optPBE-vdW gives a neutral Au interstitial in AuCu2GaTe4 (I-42m) (simulation box of 32 atoms) an electronic density of states near the Fermi level (within about 0.4 eV) of 0.475 states/eV per atom.
HSE06 gives a Mg2LaSnGe(1 0 0) slab (I4mm) (thickness t = 8.8 Å) an electronic density of states near the Fermi level (within about 0.2 eV) of 0.479 states/eV per atom.
r2SCAN gives a neutral vacant Sb site (site 6 of 6) in Ga2Al2AsSb3 (Pm) (simulation box of 32 atoms) a computed HOMO-LUMO gap of 0.000 eV.
rMS-RPBEl gives Mn substituting for Pb in PbSe2 (I4/mcm) (1 in 8) a total magnetic moment per cell of 5 Bohr magnetons and a maximum local spin moment of 4.461 Bohr magnetons.